Cu substituting for Al at the asymmetric 31° grain boundary (-5 -3 4)/(-3 2 1) in θ-CuAl2 (most stable configuration found, antisite areal density 3.63 nm⁻²) was studied in DFT (PBEsol) (remark: not checked against measurements), where its mean segregation energy E_seg per antisite atom referenced to a substitutional site in bulk CuAl₂ (negative = favorable) equals -0.61 eV.